Compound & Case & Functional & Remark & Energy of adsorption, negative when adsorption is favorable [eV] \\
\hline
AlCl3 adsorbed on GaN(0001), with OH on three in four of the top Ga atoms and H2O on the rest & coverage 0.95 per nm², intact & r2SCAN+rVV10 & not checked against measurements; the slab has an unscreened polarization field; counts from the monomer, though the vapour can be largely dimers; the surface is metastable, as it has a lower form; a bond of the surface opens & -2.95 \\